Within r2SCAN+rVV10//rev-vdW-DF2, the reaction Al(Me-amd)Cl* → Al(Me-amd)* + Cl* on Al/Sc-terminated Al3Sc(111) (Me-amd: N,N'-dimethylacetamidinate) (remark: this method puts whole depositions too far uphill) is found to have a ΔE of reaction with adsorbates at infinite separation of 0.15 eV. Within GGA-PBEsol, Rh_6 cluster on bare TaN(100) with a distorted cubic structure of the substrate (lowest in energy among the heaped or upright isomers) (remark: a soft, vacancy-free slab, unlike the real crystal) is found to have a d_min(Rh-Rh) in the cluster of 2.53 angstrom, a nearest-neighbor distance to a surface N atom of 1.97 angstrom, a Bader net charge on the supported cluster (positive = electron-deficient) of -1.72 e, a Hirshfeld-partitioned net spin moment on the supported cluster of 0.0 μB and a metal–support adhesion energy of the whole cluster, with the free cluster held in its adsorbed shape (positive if bound) of 16.80 eV. A C atom (in CF; bonded to F, and to 2 Ni and 2 Al of the surface) of reacted CF2 (split into CF (on Al and Ni) and F (on Al)) on clean (110) surface of NiAl (1.08 nm⁻² coverage) was studied in r2SCAN ΔSCF on r2SCAN+rVV10 geometries (remark: not checked against measurements; other products may be lower), where its C 1s BE shift from C with 2 bonded F neighbors in CF2 vapor (WF of the adsorbate-free surface added) equals -8.98 eV, its initial-state (IS) shift of the C 1s core-electron binding energy from that of C attached to 2 F in gaseous CF2, corrected by adding the adsorbate-free surface's work function equals -2.63 eV and its relaxation contribution to the C 1s chemical shift relative to C bonded to 2 F in the free CF2 molecule, after addition of the adsorbate-free substrate's work function equals -6.35 eV. Within transition-state theory on rev-vdW-DF2//r2SCAN+rVV10, the reaction [C4H9O3P]H* + MoO2Cl2 → [C4H9O3P]MoOCl2(OH)* at a full inhibitor layer of butylphosphonic acid (bound by BuPO3H2 + OH* → PC4H10O3* + H2O; 5.4 per nm²) on a-Al2O3 slab with 7.2 surface OH per nm² (surface cell area 1.11 nm², p = 10 Pa) (remark: not checked against measurements; an unconfirmed saddle; one patch of a glass that a learned potential made; the product can fall back, so it assumes a further step that takes 1 s; the reference layer relaxed to a lower form; the slab has a lower form; with estimated vibrations) is found to have a log10 of the site-normalized net reaction rate in s⁻¹ at 250 °C, with competing channels neglected of -15.7, a log10 of the site-normalized net reaction rate in s⁻¹ at 400 °C, with competing channels neglected of -15.2 and a log10 of the site-normalized net reaction rate in s⁻¹ at 550 °C, with competing channels neglected of -14.8. Within PBEsol on r2SCAN+rVV10 geometries, rutile-structured TiO2 with 1 strontium substituted for titanium and 1 missing oxygen atom per 8 formula units (most stable of the configurations tested, unstressed, monoclinic Cm, axes as in ideal rutile with a ≤ b) (remark: not checked against measurements) is found to have a site-averaged aa component of the Ti Born effective charge tensor of 5.00 e, a mean Born charge of titanium in the b direction of 5.00 e, a ⟨Z*cc⟩ of Ti of 5.78 e, a site-averaged aa component of the Sr Born effective charge tensor of 2.63 e, a mean Born charge of strontium in the b direction of 2.63 e and a ⟨Z*cc⟩ of Sr of 2.82 e. An O atom (bonded to 3 Ga at 1.85 to 1.90 Å) in Ga2O3 with an amorphous structure (pristine structure from quench run 4) was studied in r2SCAN with semicore states (remark: such values missed their lab check; a learned potential made the glass), where its ¹⁷O quadrupolar coupling constant C_Q equals 6.07 MHz. The band of the Si-N stretch of NH2 bonded to Si (mixed with the motion of the slab's own bonds; 2 modes per cell) at the reacting site before the step N-MoF5* + NH3 → N-MoF4(NH2)* + HF (earlier: MoF6 binds at N-H and loses F as HF; one surface proton had also moved) on NH2/NH-terminated β-Si3N4(0001) (6.0 NH2 nm⁻², 6.0 NH nm⁻²) (slab model with a cell area of 1.5 nm²) was studied in r2SCAN+rVV10 (remark: such values missed their lab check in r2SCAN+rVV10), where its minimum harmonic wavenumber among the band's modes equals 865 1/cm and its harmonic wavenumber of the highest mode in the band equals 873 1/cm. substitutional La on the Hf site in the TiN(001)/m-HfO2(010)/TiN(001) MIM stack, O-rich by 7.5 per nm² (interface #1, 3.0 Å from the electrode's outermost atomic layer, in the monoclinic phase of HfO2, CN = 7 (O), 9.4×10¹³/cm²) was studied in GGA-PBEsol (remark: one site in one model; includes another atom's leaving its site; includes a wider rearrangement of the stack; only its sign was checked against measurements), where its change in the barrier to electrons at the gate electrode (positive when the effective work function goes up) equals 0.24 eV. Cl⁻ production by DEA to gas-phase FeCl2 with FeCl as the neutral fragment was studied in PBE0-D3(BJ)//ωB97X-D3(BJ) (remark: not checked against measurements; a ground state's spin is unsure), where its thermodynamic energy threshold E_thr at 0 K equals 1.12 eV. Within HSE06 on r2SCAN geometries, an O atom (neighbours Ga at 1.80 Å (which has 3 O), Ga at 1.86 Å (4 O), Zn at 2.01 Å (4 O); 2.18 Å from the defect) at an O vacancy (charge +2; the missing O was bonded to 1 In, 1 Ga and 1 Zn; nearest metals Zn at 1.9 Å, In at 2.2 Å, Ga at 2.5 Å, Ga at 3.2 Å and Ga at 3.3 Å) in low-density amorphous InGaZnO4 (4.75 g/cm³) (remark: such values missed their lab check; a learned potential made the glass) is found to have a ¹⁷O quadrupolar coupling constant C_Q of 4.77 MHz and an asymmetry parameter η of the electric field gradient tensor of 0.48. Within PBEsol on rescaled r2SCAN geometries, a freestanding [110]-oriented nanowire, 0.98 nm in diameter, of TiN in Fm-3m, No. 225 (24 atoms per unit cell, composition Ti12N12, T = 300 K, transport along the wire axis) (remark: not checked against measurements; a lower magnetic state may have been missed; very sensitive to the Fermi level) is found to have a ballistic electrical conductance for a chemical potential shift of -0.2 eV of 3.82 G₀, a ballistic electrical conductance for a chemical potential shift of -0.1 eV of 5.87 G₀, a ballistic electrical conductance for a chemical potential shift of +0.1 eV of 4.62 G₀ and a ballistic electrical conductance for a chemical potential shift of +0.2 eV of 5.17 G₀. Mo on Si's site in 3C-SiC in F-43m (neutral, 2 unpaired electrons) was studied in r²SCAN, where its Mo displacement from the ideal lattice site equals 0.00 angstrom. Within HSE06 (partly with r2SCAN force constants) + T-matrix and Boltzmann transport, substitutional hydrogen on the nitrogen site in wurtzite GaN (neutral, off-site H, vacancy–interstitial-like, defect concentration 1×10²⁰ cm⁻³) (remark: the same calculation in r2SCAN missed its lab check; from a small supercell, whose images affect the defect strongly) is found to have an avg. phonon-defect relaxation rate 1/τ_def (f = 1 THz) of 0.54 ns⁻¹, an avg. phonon-defect relaxation rate 1/τ_def (f = 1.5 THz) of 3.7 ns⁻¹, an avg. phonon-defect relaxation rate 1/τ_def (f = 2 THz) of 20 ns⁻¹, an avg. phonon-defect relaxation rate 1/τ_def (f = 3 THz) of 110 ns⁻¹, an avg. phonon-defect relaxation rate 1/τ_def (f = 4 THz) of 73 ns⁻¹ and an avg. phonon-defect relaxation rate 1/τ_def (f = 6 THz) of 52 ns⁻¹. Within GGA-PBEsol, Sn on Zr's site next to a vacancy of Zr in monoclinic ZrO2 in P21/c (in the lowest form on its migration path) (remark: a rival form or path lies close; not checked against measurements) is found to have a relaxation volume ΔV_rel of the -4 charge state, Fermi energy at the valence band edge of 12.6 Å^3 and a ΔV_rel (q = -4, EF = EC) of 8.8 Å^3. heavily As-doped Si3Ge (P-4m2) with 2.08% substitution on the Ge sublattice (2.5×10²⁰ cm⁻³) (chemically ordered alloy, periodic neutral impurities, r2SCAN lattice of the undoped host, spin-orbit coupling neglected) was studied in r²SCAN (remark: not checked against measurements), where its energy of the conduction valley at 0.33 of the way from Γ to Z relative to the band edge (undoped host) equals 0.189 eV and its change on doping in the energy of the conduction valley at 0.33 of the way from Γ to Z relative to the band edge equals 0.019 eV. Bis(ethylcyclopentadienyl)ruthenium adsorbed on a full inhibitor layer of (dimethylamino)dimethyl(3,3,3-trifluoropropyl)silane (bound by SiMe2(C2H4CF3)(NMe2) + H* → SiC5H10F3* + C2H7N; 0.7 per nm²) on methylated a-SiO2 slab modeling SiOCH, bearing 2.8 Si-CH3 groups and 1.4 OH groups per nm² (1.45 nm² periodic slab model) was studied in transition-state theory on HSE06-D3(BJ)//r2SCAN+rVV10 (remark: not checked against measurements; one patch of a glass that a learned potential made; the slab may have a lower form; with estimated vibrations), where its Arrhenius Ea for molecular desorption at 250 °C equals 0.68 eV, its log10 of the rate coefficient for molecular desorption in s⁻¹ at 150 °C equals 10.1, its log10 of the rate coefficient for molecular desorption in s⁻¹ at 250 °C equals 11.7 and its log10 of the rate coefficient for molecular desorption in s⁻¹ at 350 °C equals 12.7. Within LDA, Mg/Ta co-substituted wurtzite GaN with cation-site fractions of 8.33% Mg and 4.17% Ta (unstressed, disorder represented by a single Ga42Mg4Ta2N48 quasirandom cell) (remark: not checked against measurements) is found to have a static relative permittivity εr normal to c at constant strain of 10.04 and a static k value along c at fixed strain of 11.19. Within detailed balance with unit sticking on rev-vdW-DF2, CH3CCH adsorbed on Ru/Si-terminated CsCl-type RuSi(110) (remark: this method missed its lab check on binding energies) is found to have a log10 of the desorption rate constant in s⁻¹ at 200 °C of -0.7, a log10 of the desorption rate constant in s⁻¹ at 300 °C of 2.5 and a log10 of the desorption rate constant in s⁻¹ at 400 °C of 4.7. SiCl2I2 on Si-terminated C54-TiSi2(111) was studied in rev-vdW-DF2 (remark: this method missed its lab check), where its adsorption energy E_ads (negative = bound) equals -0.61 eV and its formation energy referenced to gas-phase HCl, SiH4, HI and H2 equals -3.47 eV. zinc blende AlN with Zn on 25% of the cation sites and Ta on 12.5% of the cation sites (stress-free, one quasi-random Al30Zn12Ta6N48 cell) was studied in LDA (remark: not checked against measurements), where its unit-cell dimension a equals 4.443 angstrom. Within r²SCAN, an In atom (bonded to 6 O; 3.61 Å from the defect) at an O vacancy (charge +2; the missing O was bonded to 4 In; nearest metals In at 1.8 Å, In at 2.2 Å, In at 2.2 Å, In at 2.8 Å and In at 3.6 Å) in In-Ga-Zn oxide (amorphous, 5:1:6 metal atomic ratio) (remark: such values missed their lab check, which had only other elements; a learned potential made the glass; includes a lasting rearrangement of the glass) is found to have a ¹¹⁵In C_Q of 253 MHz and an asymmetry parameter η of the electric field gradient tensor of 0.37. the aqueous-phase deprotonation step [ZrF2(OH)2(H2O)2] → [ZrF2(OH)3(H2O)]⁻ + H⁺ was studied in ωB97M-V/SMD//B3LYP-D4 with 12 explicit outer waters plus a DLPNO-CCSD(T) correction found without them (remark: the same calculation in ωB97M-V/SMD missed its lab check; the method's mean absolute error on like measurements is 1.9 log units), where its ionisation constant pKa at 25 °C equals 6.7. wurtzite GaN with Zn on 8.33% of the cation sites and Ta on 4.17% of the cation sites (stress-free, one quasi-random Ga42Zn4Ta2N48 cell, lowest unconstrained path found for polarization reversal in 48 formula units) was studied in GGA-PBEsol (remark: not checked against measurements), where its polarisation switching barrier equals 107.2 meV per formula unit. the gas-phase dissociative ionization e⁻ + HMe-amd → Me-amd⁺ (rearranged) + H + 2 e⁻ (parent molecule: N,N'-dimethylacetamidine) was studied in PBE0-D3(BJ)//ωB97X-D3(BJ), where its thermodynamic energy threshold E_thr at 0 K equals 12.08 eV. Substitutional Al solute on the In site at a coherent (111) twin boundary in InP in F-43m, No. 216 (twinned by rotation, not reflection, net charge 0) was studied in r2SCAN (VASP) (remark: not checked against measurements; no larger than its uncertainty), where its change in the fault energy per 1% of sites (of the In sites, estimated for a dilute random solution) equals 0.0 mJ/m². The reaction O-H* + SiMe3(NMe2) → O-SiMe3* + HNMe2 (SiMe3(NMe2) = (dimethylamino)trimethylsilane) on amorphous TiO2 with 4.1 OH per nm² (1.46 nm² cell) was studied in r2SCAN+rVV10 (remark: not checked against measurements; one patch of a glass that a learned potential made), where its ΔE_rxn (separated reactants → adsorbed products) equals -1.62 eV, its overall reaction energy, separated reactants to separated products equals -1.23 eV and its energy required to desorb the gaseous product equals 0.40 eV. Lu2Pd2Pb in P4/mbm, No. 127 (geometry optimized at the r²SCAN level) was studied in HSE06 + Boltzmann transport with a constant relaxation time (remark: the same calculation in r2SCAN missed its lab check on Hall coefficients for a constant mean free path), where its ordinary low-field Hall coefficient RH for B ∥ a at 295 K (negative for electrons) equals 1.38 ×10⁻¹⁰ m³/C, its RH (ordinary, B → 0, B ∥ c, T = 295 K, negative if electron-like) equals -1.05 ×10⁻¹⁰ m³/C and its ordinary RH at 295 K (low-field limit, directional average, negative if electron-like) equals 0.570 ×10⁻¹⁰ m³/C. A complex of the oxygen self-interstitial and substitutional gallium on the indium site in bixbyite In2O3 in Ia-3, No. 206 (charge +2, on the In site with 6 O at 2.13 to 2.23 Å, atom: O with 2 O at 1.45 to 1.46 Å and 1 Ga at 1.94 Å, part of the defect) was studied in r²SCAN, where its ground-state partial charge on oxygen from Bader analysis equals -0.21 e and its Δq_Bader(O) relative to the pristine bulk equals 1.08 e. Within GGA-PBEsol, a complex of a monovacancy and a substitutional ruthenium dopant in bcc Mo (in the energetically most favorable arrangement on its migration route) (remark: a rival form or path lies close; this method missed its lab check) is found to have a defect relaxation volume of -7.7 Å^3. A C atom (bonded to 3 H and C; one of 2 alike) of gaseous 2,3-dimethyl-1,3-butadiene (dmbd) (molecule in vacuo) was studied in r2SCAN+rVV10, where its d_C-H equals 1.09 angstrom and its d_C-C equals 1.50 angstrom. The reaction Si-F + NH3 → Si-NH2 + HF of one molecule with one Si-F bond in Si36F8O68 model of FSG (SiOF) containing 7 atom % F (lowest among the bonds of this kind examined) was studied in r2SCAN on r2SCAN+rVV10 geometries (remark: barely checked against measurements; the glass is a bond-switching model; probably about 0.2 eV too low, to judge by coupled cluster on molecules), where its reaction barrier measured from the free molecule and the empty glass equals 0.69 eV. One CH4 molecule in BPSG (Si28B6P4O75 model, Si:B:P = 14:3:2) (guest stationary in the most stable position of one cell, its centre 2.91 Å from the nearest atom of the empty glass, nearest guest–host pair H–O at 2.40 Å) was studied in r2SCAN+rVV10 (remark: the glass is a bond-switching model), where its total Bader charge of the molecule equals 0.00 e, its longest molecular bond length equals 1.093 angstrom, its displacement of the most displaced atom of the amorphous host equals 0.16 angstrom and its energy cost of deforming the glass equals 0.02 eV.